Magnesium-site strontium (Sr_{Mg}) in rutile MgF2 (space group #136) was studied in hybrid DFT (HSE06) (remark: this charge state isn't settled), where its distance between Sr and its nearest neighbor F in the 0 charge state equals 2.25 Å and its off-centre displacement of the Sr atom at charge 0 equals 0.02 Å.